DFT results

[PBE0-D3(BJ)] the gas-phase reaction SiF(OMe)3 → Si(OMe)3 + F: interatomic distance from silicon to the fluorine atom of the leaving ligand in the reactant = 1.598 Å, Σ(Wiberg-Mayer bond orders) to the leaving ligand = 0.64, relaxed stretching force constant of the bond being broken = 505 N/m, Q_Bader(L), L = leaving ligand, reactant geometry = -0.86 e, non-ZPE-corrected dissociation energy to fragments in their unrelaxed geometries = 671 kJ/mol
[PBE0-D3(BJ)] gas-phase reaction SiF3(OH) → SiF2(OH) + F: interatomic distance from silicon to the fluorine atom of the leaving ligand in the reactant = 1.572 Å, Σ(Wiberg-Mayer bond orders) to the leaving ligand = 0.68, relaxed stretching force constant of the bond being broken = 592 N/m, Q_Bader(L), L = leaving ligand, reactant geometry = -0.85 e, non-ZPE-corrected dissociation energy to fragments in their unrelaxed geometries = 666 kJ/mol
[PBE0-D3(BJ)] the gas-phase reaction SiF3Br → SiF2Br + F: interatomic distance from silicon to the fluorine atom of the leaving ligand in the reactant = 1.567 Å, Σ(Wiberg-Mayer bond orders) to the leaving ligand = 0.69, relaxed stretching force constant of the bond being broken = 604 N/m, Q_Bader(L), L = leaving ligand, reactant geometry = -0.84 e, non-ZPE-corrected dissociation energy to fragments in their unrelaxed geometries = 645 kJ/mol